We ran Boltzmann equation in r2SCAN on trigonal K2BaO2 (P-3m1) and found that its mean phonon Γ/ω at 300 K (r2SCAN BTE) is 15.13 %.

When orthorhombic MgFeCrO4 (Imma) is calculated with Boltzmann equation in the hybrid HSE06, the relative coherence contribution to the lattice thermal conductivity at 300 K (BTE, HSE06) is 1.44 % and the phonon ⟨Γ/ω⟩ at 300 K (HSE06, BTE) is 1.01 %.

We ran r2SCAN on cubic Cu4AgSn (F-43m) and found that its average volume per atom is 14.2 A^3/atom.

We ran r2SCAN on hexagonal SmTaN2 (P63/mmc) and found that its incompressibility is 251 GPa.

We ran r2SCAN on a (332) slab of tetragonal Mo2Si (I4/mcm) and found that its WF is 4.38 eV.

When MnCo2Al4 (R-3m) is calculated with r2SCAN, the maximum magnetic moment on an individual atom is 3.17 Bohr magnetons, the μ_0M_s is 0.00 T, the absolute spin polarisation at the Fermi level is 0.00 % and the energy of the lowest non-ferromagnetic order relative to the ferromagnetic state is -16 meV per magnetic atom.

We ran r2SCAN on hexagonal ThPtP (P-6m2) and found that its average volume per atom is 20.4 A^3/atom.

When Na3Co2SbO6 (C2/m) is calculated with r2SCAN+U+rVV10, the theoretical direct gap Eg^dir is 2.45 eV.

We ran r2SCAN on the (321) surface of Zr3Ni3Sb4 (I-43d) (no spin) (remark: may be polar) and found that its surface energy per unit area is 1.39 J/m2.

We ran HSE06 on monoclinic Ti3GeO8 (P2/m) and found that its average volume per atom is 10.1 A^3/atom.

We ran BSE on r2SCAN on RbGeIO6 (P312) and found that its O K-edge linear dichroism is 0.61 Mb and its energy of the first O K-edge peak below the conduction band minimum (BSE) is 2.6 eV.

When a (20-21) slab of C40 TaSi2 is calculated with r2SCAN, the WF is 4.43 eV. Experimentally, TaSi2 (P6222) has a work function of 4.71 eV (298 K).

When monoclinic BaPt2SnBi (P21/m) is calculated with r2SCAN, the formation energy per atom is -0.79 eV atom⁻¹.

When tetragonal ScZr4N4 (I4/m) is calculated with r2SCAN, the r2SCAN superconducting gap anisotropy on the Fermi surface is 87 %, the clean-limit coherence length (r2SCAN) is 34 nm, the London penetration depth λL in the clean limit is 62 nm, the r2SCAN product λ⟨ω²⟩ of EPC constant and mean square phonon frequency is 1258 meV² and the Allen-Dynes logarithmic average frequency ωln calculated with the r2SCAN functional is 34.1 meV.

When orthorhombic IrCuAl2 (Cmme) is calculated with r2SCAN with the coupling to phonons, the electronic heat capacity coefficient γel (r2SCAN functional) is 1.01 mJ/(mol K²).

We ran HSE06 on Ca3SbCl3 (Pm-3m) and found that its average volume per atom is 30.4 A^3/atom.